First-principles data

| Compound | Case | Theory | Remark | Result |
|---|---|---|---|---|
| gaseous H3PO4⁻ | doublet, anion of: phosphoric acid | ωB97X-D3(BJ) | the ion is at best metastable | minimum P-O bond length 1.458 Å; max. P-O bond distance 1.595 Å; bond distance d(O–H) 0.978 Å |
| gaseous H3PO3 | name: phosphonic acid | ωB97X-D3(BJ) | - | minimum P-O bond length 1.464 Å; max. P-O bond distance 1.590 Å; bond distance d(O–H) 0.965 Å; bond distance d(P–H) 1.395 Å |